DFT results

crystal & symmetry & case & method & remark & result \\
\hline
SnZn2Se2S2 & No. 5 & - & HSE & - & density 4.543 g/cm3; ⟨dNN⟩ 2.398 Å; a-axis length 12.22 Å; lattice parameter b 5.592 Å; c 5.627 Å; β (conventional cell) 116.3 degrees \\
KCuO2 & Cmcm & - & MS2 & - & calculated band-gap energy 1.49 eV \\
InY2 & No. 194 & +1.2% uniaxial strain parallel to [1-100] & HSE & without LO-TO splitting & highest phonon wavenumber at q = 0 (without LO–TO splitting) 169 cm^-1 \\
TiPO4 (titanium(III) orthophosphate) & No. 63 & - & GGA-PBEsol & doubtful & N(E) within ~0.4 eV of EF 0.323 states/eV per atom \\
SnPbNa2Cl6 & No. 146 & - & PBEsol+D3 & - & Debye temperature ΘD from the average sound velocity 136.7 K \\
HfSi5C6 & No. 146 & biaxial ε∥ = +3%, (0001) plane & GFN1-xTB (tight binding) & - & elastic strain energy 24.64 meV/atom; mean in-plane normal stress in the tension-positive convention 10.48 GPa \\
IrCo3 & No. 187 & - & r²SCAN & doubtful: two programs disagree under PBEsol & c 8.134 Å \\
TiIn2ZnO6 & No. 146 & - & GGA-PBEsol & - & mean clamped-ion dielectric constant 5.418; direction-averaged n(0) 2.328; birefringence n∥ − n⊥ relative to the optic axis -0.131 \\
ordered Rb0.5K0.5Sr0.75Ca0.25As & No. 42 & - & MACE-MPA-0+D3(BJ) (machine-learned potential) & without LO-TO splitting & highest phonon wavenumber at q = 0 (without LO–TO splitting) 192 cm^-1 \\
MgCaLi2Br4Cl2 & No. 1 & +2% [010] uniaxial strain, lateral dimensions fixed & HSE & - & calculated lowest direct bandgap 5.743 eV \\
ThCs2Cl4IBr & No. 8 & - & SCAN+rVV10 & - & E_form -2.36 eV per atom \\
Mn2BaPAs & No. 107 & - & GGA-PBEsol & - & a-axis length 3.789 Å; c 12.92 Å; density 6.324 g/cm3; ⟨dNN⟩ 2.476 Å \\